Formula & Case & Theory & Remark & Excess energy of Mg on a substitutional site over the most favorable Mg configuration there [eV] & Energy of the Mg–vacancy pair on the Mo lattice sites above the Mg ground-state configuration there [eV] & Relative energy of the Mg interstitial or interstitialcy, referenced to the most stable Mg state there [eV] \\
\hline
Mg diffusion along the Σ9 (114)[1-10] symmetric tilt grain boundary in bcc Mo & - & r²SCAN & this method missed its lab check & 0.00 & 1.37 & 1.55 \\
Mg diffusion along the coincidence interface of Mo(001) with TiN(001) & matched at 8:9 surface cells, rotated by 45°, TiN strained by -0.7% and -0.7% & r²SCAN & this method missed its lab check; an idealized interface & 0.00 & 0.49 & 1.87 \\